Computed values

## Rb2K2TiSiF12 (space group R-3m)
G0W0@r²SCAN results
least direct gap by G0W0 from r2SCAN: 9.99 eV
excess of the least direct gap over the band gap by G0W0 from r2SCAN: 0.00 eV